DFT results

Formula & Space group & System & Functional & Result \\
\hline
AlB2-type HfB2 & P6/mmm, hexagonal & +0.75% isotropic strain within the (10-10) plane & r2SCAN+D3(BJ)+SOC & DOS within ~0.2 eV of EF 0.091 states/eV per atom; total energy per atom referenced to zero strain 2.184 meV/atom; average of the two in-plane principal stresses (tension taken as positive) 4.724 GPa \\
Hf2ZnN & P63/mmc & at 6 GPa & r2SCAN+SOC & DOS within ~0.2 eV of EF 0.376 states/eV per atom \\